Computed values

With r2SCAN+rVV10 on rev-vdW-DF2 geometries, we obtain for an ordered monolayer of the thiol C7H8S (R-SH → RS* + ½ H2, R = benzyl) on clean RuAl(110) surface (3.19 × 10¹⁴ molecules/cm², 2 per cell) (remark: this kind of calculation missed its lab check; r2SCAN+rVV10's magnetism here may be an artefact; such changes were mostly too negative; a ring has leant over, and binds through its carbons) a work function difference (coated minus uncoated) of -1.40 eV.

Calculations on an ordered monolayer of the phosphonic acid C10H6F17O3P (R-PO(OH)2 → RPO3H* + H*, R = 1H,1H,2H,2H-perfluorodecyl, H* on a surface anion) on clean monoclinic ZrO2(001) (3.73 × 10¹⁴ molecules/cm², 1 per cell) with rev-vdW-DF2 (remark: this kind of calculation missed its lab check; such changes were mostly too negative; the surface may rebuild to a lower form) yield a coating-induced vacuum level shift without band bending of 0.42 eV.

With r2SCAN+rVV10 on rev-vdW-DF2 geometries, we obtain for an ordered monolayer of the alkyne C10H18 (R-C≡CH → RCC* + ½ H2, R = octyl) on clean Ni(111) (3.85 × 10¹⁴ molecules/cm², 1 per cell) (remark: this kind of calculation missed its lab check; such changes were mostly too negative) a work function difference (coated minus uncoated) of -1.29 eV.

With rev-vdW-DF2, we obtain for an ordered monolayer of the thiol C12H10S (R-SH → RS* + H*, R = biphenyl-4-yl, H* on a surface anion) on bare rutile TiO2(110) (3.49 × 10¹⁴ molecules/cm², 2 per cell) (remark: this kind of calculation missed its lab check; sensitive to the slab's thickness; such changes were mostly too negative) a coating-induced vacuum level shift without band bending of -0.83 eV.

With optB88-vdW on rev-vdW-DF2 geometries, we obtain for an ordered monolayer of the silanetriol C11H24O3Si (O-H* + R-Si(OH)3 → O-Si(OH)2R* + H2O, R = undec-10-enyl) on OH-terminated 4H-SiC(0001), one OH per outermost Si atom (4.07 × 10¹⁴ molecules/cm², 1 per cell) (remark: this kind of calculation missed its lab check; on the hexagonally stacked one of this polytype's two terraces; such changes were mostly too negative; the silanes aren't cross-linked; the uncoated slab has two close forms, which differ in work function) a coating-induced vacuum level shift without band bending of 1.23 eV.

Calculations on an ordered monolayer of the phosphonic acid C12H11O3P (R-PO(OH)2 → RPO3H* + ½ H2, R = biphenyl-4-yl) on clean Al(111) (3.63 × 10¹⁴ molecules/cm², 1 per cell) with r2SCAN+rVV10 on rev-vdW-DF2 geometries (remark: this kind of calculation missed its lab check; such changes were mostly too negative; a thicker slab binds a little more weakly) yield a work function difference (coated minus uncoated) of -1.85 eV.

Calculations on an ordered monolayer of the carboxylic acid C12H25NO2 (R-COOH → RCOO* + ½ H2, R = 11-aminoundecyl) on clean Co(0001) (3.81 × 10¹⁴ molecules/cm², 1 per cell) with BEEF-vdW on rev-vdW-DF2 geometries (remark: this kind of calculation missed its lab check; such changes were mostly too negative) yield a work function difference (coated minus uncoated) of -1.77 eV.

Calculations on an ordered monolayer of the phosphonic acid C12H24F3O3P (R-PO(OH)2 → RPO3H* + ½ H2, R = 12,12,12-trifluorododecyl) on clean Rh(111) (3.22 × 10¹⁴ molecules/cm², 1 per cell) with rev-vdW-DF2 (remark: this kind of calculation missed its lab check; such changes were mostly too negative) yield a work function difference (coated minus uncoated) of -0.83 eV.

Calculations on an ordered monolayer of the carboxylic acid C13H10O2 (R-COOH → RCOO* + H*, R = biphenyl-4-yl, H* on a surface anion) on clean AlN(10-10) surface (3.24 × 10¹⁴ molecules/cm², 1 per cell) with optB88-vdW on rev-vdW-DF2 geometries (remark: this kind of calculation missed its lab check; such changes were mostly too negative) yield a coating-induced vacuum level shift without band bending of -1.83 eV.

With rev-vdW-DF2, we obtain for an ordered monolayer of the carboxylic acid C12H24O3 (R-COOH → RCOO* + H*, R = 11-hydroxyundecyl, H* on a surface anion) on bare rutile SnO2(110) (4.66 × 10¹⁴ molecules/cm², 2 per cell) (remark: this kind of calculation missed its lab check; sensitive to the slab's thickness; such changes were mostly too negative; not every molecule is bonded to the surface; protons moved, so the layer isn't quite the equation's product) a coating-induced vacuum level shift without band bending of -1.90 eV.

Calculations on an ordered monolayer of the carboxylic acid C13H23F3O2 (R-COOH → RCOO* + ½ H2, R = 12,12,12-trifluorododecyl) on clean Cu(100) (3.16 × 10¹⁴ molecules/cm², 1 per cell) with optB88-vdW on rev-vdW-DF2 geometries (remark: this kind of calculation missed its lab check; such changes were mostly too negative; noisy by about 0.05 eV) yield a work function difference (coated minus uncoated) of -0.17 eV.

Calculations on an ordered monolayer of the alcohol C12H26O (R-OH → RO* + H*, R = dodecyl, H* on a surface anion) on bare wurtzite ZnO(10-10) (2.98 molecules per nm², 1 per cell) with BEEF-vdW on rev-vdW-DF2 geometries (remark: this kind of calculation missed its lab check; such changes were mostly too negative) yield a coating-induced vacuum level shift without band bending of -0.67 eV.

Calculations on an ordered monolayer of the phosphonic acid C12H11O3P (R-PO(OH)2 → RPO3H* + H*, R = biphenyl-4-yl, H* on a surface anion) on clean GaN(10-10) surface (2.43 × 10¹⁴ molecules/cm², 2 per cell) with optB88-vdW on rev-vdW-DF2 geometries (remark: this kind of calculation missed its lab check; such changes were mostly too negative; protons moved, so the layer isn't quite the equation's product) yield a coating-induced vacuum level shift without band bending of 1.12 eV.

With optB88-vdW on rev-vdW-DF2 geometries, we obtain for an ordered monolayer of the thiol C18H38S (R-SH → RS* + H*, R = octadecyl, H* on a surface anion) on bare tetragonal SrTiO3(001), SrO-ended (3.3 × 10¹⁴ molecules/cm², 1 per cell) (remark: this kind of calculation missed its lab check; such changes were mostly too negative) a coating-induced vacuum level shift without band bending of 2.44 eV.

With rev-vdW-DF2, we obtain for an ordered monolayer of the carboxylic acid C13H23F3O2 (R-COOH → RCOO* + ½ H2, R = 12,12,12-trifluorododecyl) on bare Pt(111) (3.75 molecules per nm², 1 per cell) (remark: this kind of calculation missed its lab check; such changes were mostly too negative) a work function difference (coated minus uncoated) of -0.97 eV.

With BEEF-vdW on rev-vdW-DF2 geometries, we obtain for an ordered monolayer of the phosphonic acid C6H7O3P (R-PO(OH)2 → RPO3H* + ½ H2, R = phenyl) on clean Re(0001) (5.08 × 10¹⁴ molecules/cm², 2 per cell) (remark: this kind of calculation missed its lab check; such changes were mostly too negative) a work function difference (coated minus uncoated) of -2.61 eV.

Calculations on an ordered monolayer of the carboxylic acid C12H22O2 (R-COOH → RCOO* + ½ H2, R = undec-10-enyl) on clean Ag(111) (3.97 × 10¹⁴ molecules/cm², 2 per cell) with r2SCAN+rVV10 on rev-vdW-DF2 geometries (remark: this kind of calculation missed its lab check; such changes were mostly too negative) yield a work function difference (coated minus uncoated) of 0.21 eV.

Calculations on an ordered monolayer of the carboxylic acid C19H38O2 (R-COOH → RCOO* + ½ H2, R = octadecyl) on clean TiN(100) surface (3.2 × 10¹⁴ molecules/cm², 2 per cell) with r2SCAN+rVV10 on rev-vdW-DF2 geometries (remark: this kind of calculation missed its lab check; such changes were mostly too negative) yield a work function difference (coated minus uncoated) of 0.27 eV.

Calculations on an ordered monolayer of the alcohol C12H26O (R-OH → RO* + H*, R = dodecyl, H* on a surface anion) on bare rutile GeO2(110) (2.8 × 10¹⁴ molecules/cm², 1 per cell) with rev-vdW-DF2 (remark: this kind of calculation missed its lab check; sensitive to the slab's thickness; such changes were mostly too negative) yield a coating-induced vacuum level shift without band bending of -1.60 eV.

With rev-vdW-DF2, we obtain for an ordered monolayer of the phosphonic acid C7H9O3P (R-PO(OH)2 → RPO3H* + ½ H2, R = benzyl) on clean NiAl(110) surface (4.33 × 10¹⁴ molecules/cm², 2 per cell) (remark: this kind of calculation missed its lab check; such changes were mostly too negative) a work function difference (coated minus uncoated) of -1.66 eV.

With optB88-vdW on rev-vdW-DF2 geometries, we obtain for an ordered monolayer of the carboxylic acid C12H25NO2 (R-COOH → RCOO* + H*, R = 11-aminoundecyl, H* on a surface anion) on clean alpha-Al2O3 (0001) (5.11 × 10¹⁴ molecules/cm², 1 per cell) (remark: this kind of calculation missed its lab check; such changes were mostly too negative) a coating-induced vacuum level shift without band bending of -0.53 eV.

With rev-vdW-DF2, we obtain for an ordered monolayer of the phosphonic acid C12H27O3P (R-PO(OH)2 → RPO3H* + ½ H2, R = dodecyl) on clean Ti(0001) (4.49 × 10¹⁴ molecules/cm², 1 per cell) (remark: this kind of calculation missed its lab check; r2SCAN+rVV10's magnetism here may be an artefact; such changes were mostly too negative; without spin, though the layer may be magnetic) a work function difference (coated minus uncoated) of -2.15 eV.

With optB88-vdW on rev-vdW-DF2 geometries, we obtain for an ordered monolayer of C6H6O (R-OH → RO* + ½ H2, R = phenyl) on clean Ir(111) (3.93 × 10¹⁴ molecules/cm², 2 per cell) (remark: this kind of calculation missed its lab check; such changes were mostly too negative; noisy by about 0.05 eV; a ring has leant over, and binds through its carbons) a work function difference (coated minus uncoated) of -1.23 eV.

Calculations on an ordered monolayer of the sulfonic acid C8H18O3S (R-SO3H → RSO3* + ½ H2, R = octyl) on clean Au(111) (3.92 × 10¹⁴ molecules/cm², 2 per cell) with rev-vdW-DF2 (remark: this kind of calculation missed its lab check; such changes were mostly too negative; without the herringbone reconstruction) yield a work function difference (coated minus uncoated) of -0.22 eV.

With r2SCAN+rVV10 on rev-vdW-DF2 geometries, we obtain for an ordered monolayer of the alkyne C6H10 (Ge-H* + R-C≡CH → Ge-CH=CHR*, R = butyl) on H-capped Ge(111) (every first-layer Ge bearing a single H) (3.61 × 10¹⁴ molecules/cm², 1 per cell) (remark: this kind of calculation missed its lab check; such changes were mostly too negative) a coating-induced vacuum level shift without band bending of -0.86 eV.

With r2SCAN+rVV10 on rev-vdW-DF2 geometries, we obtain for an ordered monolayer of the amine C6H7N (R-NH2 → RNH2*, R = phenyl) on clean Ta(110) (5.21 × 10¹⁴ molecules/cm², 2 per cell) (remark: this kind of calculation missed its lab check; such changes were mostly too negative; not every molecule is bonded to the surface) a work function difference (coated minus uncoated) of -1.54 eV.

With BEEF-vdW on rev-vdW-DF2 geometries, we obtain for an ordered monolayer of the carboxylic acid C11H5F17O2 (R-COOH → RCOO* + ½ H2, R = 1H,1H,2H,2H-perfluorodecyl) on bare WC(0001), ending in W (2.28 × 10¹⁴ molecules/cm², 1 per cell) (remark: this kind of calculation missed its lab check; such changes were mostly too negative; a carboxylate has bent over, and binds through its carbon too) a work function difference (coated minus uncoated) of -0.21 eV.

Calculations on an ordered monolayer of C6H6O (R-OH → RO* + ½ H2, R = phenyl) on clean W(110) (4.04 × 10¹⁴ molecules/cm², 2 per cell) with r2SCAN+rVV10 on rev-vdW-DF2 geometries (remark: this kind of calculation missed its lab check; such changes were mostly too negative; a ring has leant over, and binds through its carbons) yield a work function difference (coated minus uncoated) of -1.30 eV.

With rev-vdW-DF2, we obtain for an ordered monolayer of the phosphonic acid C6H2F5O3P (R-PO(OH)2 → RPO3H* + H*, R = pentafluorophenyl, H* on a surface anion) on clean monoclinic HfO2(-111) (3.44 × 10¹⁴ molecules/cm², 3 per cell) (remark: this kind of calculation missed its lab check; such changes were mostly too negative) a coating-induced vacuum level shift without band bending of -0.02 eV.